CHGNet 0.3.0 (machine-learned potential) gives InGaSc2N4 (space group R3m) (+3% biaxial strain in the (0001) plane, other dimensions held) an elastic strain energy of 20.01 meV atom⁻¹ and a ⟨σ∥⟩ (tension positive) of 6.955 GPa.
GGA-PBE predicts that CdPbTe2 (space group R-3m) (-0.5% biaxial strain in the (0001) plane) has an elastic strain energy of 0.372 meV atom⁻¹ and a ⟨σ∥⟩ (tension positive) of -0.319 GPa.
GGA-PBEsol predicts that ordered Ge0.625Si0.375 (space group P3m1) (+0.8% uniaxial strain along [1-100]) has an elastic strain energy of 0.613 meV atom⁻¹ and an applied uniaxial stress (σ > 0 for tension) of 1.131 GPa.
PET-OMAD-S (machine-learned potential) predicts that Sn3Co3Si (space group Cm) (+2% biaxial strain in the (001) plane) has an elastic strain energy of 7.241 meV atom⁻¹ and a ⟨σ∥⟩ (tension positive) of 3.691 GPa.
CHGNet 0.3.0 (machine-learned potential) predicts that ordered Sc0.75Al0.25N (space group Cmmm) (-1% uniaxial strain along [001]) has an elastic strain energy of 0.832 meV atom⁻¹ and an applied uniaxial stress (σ > 0 for tension) of -2.299 GPa.
LDA predicts that SnPbSeTe (space group P4/mmm) (+3% biaxial strain in the (001) plane, other dimensions held) has an elastic strain energy of 21.89 meV atom⁻¹ and a ⟨σ∥⟩ (tension positive) of 3.692 GPa.
rev-vdW-DF2 predicts that Mg3GeO4 (space group Cm) (+3% biaxial strain in the (010) plane, other dimensions held) has an elastic strain energy of 9.321 meV atom⁻¹ and a ⟨σ∥⟩ (tension positive) of 4.267 GPa.
GGA-PBE predicts that m-ZrO2 (-0.5% biaxial strain in the (010) plane) has an elastic strain energy of 0.582 meV atom⁻¹ and a ⟨σ∥⟩ (tension positive) of -1.264 GPa.
SevenNet-l3i5 (machine-learned potential) predicts that OsTl2Cl3Br3 (space group Fmm2) (+3.6% biaxial strain in the (001) plane, other dimensions held) has an elastic strain energy of 5.811 meV atom⁻¹ and a ⟨σ∥⟩ (tension positive) of 0.746 GPa.
Buckingham (force field) predicts that TiO2-II (+2% uniaxial strain along [010]) has an elastic strain energy of 2.719 meV atom⁻¹ and an applied uniaxial stress (σ > 0 for tension) of 4.346 GPa.
SevenNet-l3i5 (machine-learned potential) gives CeB6 (space group Pm-3m) (-0.5% uniaxial strain along [111]) an elastic strain energy of 0.125 meV atom⁻¹ and an applied uniaxial stress (σ > 0 for tension) of -0.805 GPa.
PET-OMat-S+D3(BJ) (machine-learned potential) gives As2Te3 (space group C2/m) (+1.6% uniaxial strain along [100]) an elastic strain energy of 0.931 meV atom⁻¹ and an applied uniaxial stress (σ > 0 for tension) of 0.660 GPa.
EAM (force field) predicts that Co7Fe (space group Fmmm) (-1% biaxial strain in the (010) plane) has an elastic strain energy of 0.678 meV atom⁻¹ and a ⟨σ∥⟩ (tension positive) of -1.364 GPa.
r²SCAN predicts that InNi2Ag3 (space group P-6m2) (-1% biaxial strain in the (0001) plane) (remark: doubtful) has an elastic strain energy of 1.862 meV atom⁻¹.
MACE-MPA-0 (machine-learned potential) gives ordered Sn0.5Si0.5O2 (space group Pnc2) (+1.12% shear strain between [001] and [010]) an elastic strain energy of 0.133 meV atom⁻¹ and a shear stress τ of 0.379 GPa.
GGA-PBE gives ordered In0.5Ga0.5P0.5Sb0.5 (space group P3m1) (+0.5% biaxial strain in the (0001) plane) an elastic strain energy of 0.367 meV atom⁻¹ and a ⟨σ∥⟩ (tension positive) of 0.665 GPa.